| Formula | Symmetry | Method | Volume [Å³/atom] |
|---|---|---|---|
| MgSr₂Zn | #123 | PBEsol | 31 |